{"compound": "Au3InSb2", "space_group": "I4/mmm", "system": "(100) surface, 5.9 Å film", "method": "BEEF-vdW", "work function [eV]": 4.67}
{"compound": "NbHf₃S₈", "space_group": "P3̄m1, no. 164", "system": "P_{S} (site 3 of 4), 1 in 24", "method": "vdW-DF3-opt2", "density of states within about 0.4 eV of the Fermi level [states/eV per atom]": 0.333}